Formula; Space group; Case; Functional; Remark; Result; expt.
In2Mg5; Ibam; c < a < b setting; r²SCAN; -; "unit cell dimension a 7.310 Å; b-axis length 14.083 Å; lattice parameter c 6.220 Å"; -
fluorite-type yttrium dihydride; -; -; RPBE; -; unit cell dimension a 5.247 Å; a = 5.205 Å (CaF2 type)
wurtzite Al0.67Sc0.33N alloyed with B at 2.08% of the cation sites; -; relaxed lattice parameters and positions (zero stress), one Al31Sc16BN48 SQS, no configurational averaging; GGA-PBEsol; not checked against measurements; "a-axis length 3.269 Å; lattice constant c 4.936 Å"; -
germanium (Ge); Fd-3m; at a constant hydrostatic tensile stress of 2 GPa; r²SCAN; -; unit cell dimension a 5.739 Å; -
Al0.75Sc0.25N:La (8.33 cat%), layered hexagonal structure with the layers fixed flat; -; wz (0001) in-plane lattice, ε∥ = +1%, 1 SQS, Al32Sc12La4N48; r²SCAN+rVV10; not checked against measurements; "a-axis length 3.325 Å; lattice constant c 4.635 Å"; -
polar orthorhombic (Pca21) HfO2 with Ga on 18.8% of the cation sites and compensating vacancies on 4.69% of the O sites; -; relaxed lattice parameters and positions (zero stress), one Hf26Ga6O61 SQS, no configurational averaging; r²SCAN; not checked against measurements; "a-axis length 5.224 Å; b-axis length 5.002 Å; lattice constant c 5.054 Å"; -
B1 scandium arsenide; -; -; r²SCAN; -; unit cell dimension a 5.474 Å; a = 5.487 Å (NaCl type)
cubic rocksalt (B1) GaN with 8.33% dysprosium substitution on the cation sublattice; -; relaxed lattice parameters and positions (zero stress), one Ga44Dy4N48 SQS, no configurational averaging; LDA; not checked against measurements; a-axis length 4.254 Å; -